Simulation summary

formula & symmetry & system & theory & remark & result \\
\hline
Sc$_4$AgCu$_2$Al & R$\bar{3}$m, no. 166 & neutral copper-on-silver antisite defect, 32-atom supercell, referenced to the pure elements & r2SCAN-L & doubtful: it includes the strain energy of another functional's geometry & E$_f$ -0.19 eV \\
Ga$_4$NP$_2$Sb & Pmm2, no. 25 & neutral gallium vacancy defect (next to 2 N), periodic cell with 32 atoms & r2SCAN & - & D(E) averaged from about 0.4 eV below to about 0.4 eV above E$_F$ 0.114 states/eV per atom \\
PbCdOCl$_2$ & P2$_1$/c, no. 14 & (001) slab, slab thickness = 8.9 Å & PBEsol & - & surface energy γ 0.49 J/m^2 \\
CsHF & C2/m, no. 12 & neutral fluorine vacancy defect, periodic cell with 24 atoms & PBEsol & - & largest host-atom relaxation distance 0.671 Å \\